Simulation summary

At the r²SCAN+rVV10 level, TiBe2C2 in P-3m1 shows a V/N of 8.1 A^3/atom.